compound; space group; system; theory; remark; result
WTiO5; Amm2; under biaxial strain of -1.2% in the (001) plane; PBEsol; -; "longest distance from O to its first shell of neighbours 2.025 Å; strain normal to the (001) plane 0.882 %"
FeAlBi2O6; R3; -; WC; not the ground state; bulk modulus 137 GPa
ScInAlN3; Cm; -3.6% biaxial strain in the (001) plane; PBE; doubtful; hole mass (harmonic mean over directions) 0.830 m_e
ZnInGaTe4; C2; +3% biaxial strain in the (001) plane, other dimensions held; HSE06@PBE; -; computed smallest direct gap 1.361 eV